Calculated properties

Compound, Case, Functional, Remark, TS energy relative to separated reactants [eV], "Change in transition-state energy due to the inhibitor (inhibited − uninhibited, most favorable site on each) [eV]"
amorphous SiO2 with 4.1 OH/nm², "reaction O-H* + Ru(PhEt)(Et-chd) → O-Ru(PhEt)(Et-chd·H)* (Ru(PhEt)(Et-chd) = (1-ethyl-1,4-cyclohexadiene)(ethylbenzene)ruthenium) at a full inhibitor layer of (dimethylamino)trimethylsilane (bound by SiMe3(NMe2) + H* → SiC3H9* + C2H7N; 2.8 per nm²), 1.45 nm² supercell", ωB97M-V//r2SCAN+rVV10, not checked against measurements; a higher saddle may lie on the way; a spectator ligand has slipped on or left its metal; an unconfirmed saddle; one patch of a glass that a learned potential made; the slab has a lower form, 2.91, 3.85